Computed values

At the rev-vdW-DF2 level, the band of the O-H stretch of hydrogen-bonded OH bonded to Si (the higher in wavenumber of 2 such; one mode per cell) at the reacting site after the step Hf-O-H* + InMe3 → Hf-O-InMe2* + CH4 (earlier: HfCl4 binds at O-H and loses Cl as HCl, then H2O replaces the grafted group's Cl with OH, releasing HCl (three times)) on α-cristobalite SiO2(101) with 4.9 single silanols per nm² (1.6 nm² cell) (remark: such values missed their lab check in r2SCAN+rVV10; the product may have lower forms) shows a harmonic vibrational wavenumber ν̃ of 3282 cm^-1.